second transition state in the aqueous oxidation of the Ge-Ge bond of Ge(OH)3-GeH3 (a cluster model of germanium) by H2O2 with NH3, 3 further explicit waters, etchant at 1 mol/L, its parts already together, multistep oxidation; at this point: Ge-O forms, Ge-Ge breaks, O-O breaks and 2 H transfers | ωB97M-V/SMD//B3LYP-D4 (remark: probably too high, as this functional overestimates saddles with a long O-O bond) | Wiberg bond order between the central Ge and the leaving Ge: 0.58 | IAO-derived charge of the germanium center: 1.44 e | leaving Ge atom charge (IAO): 0.30 e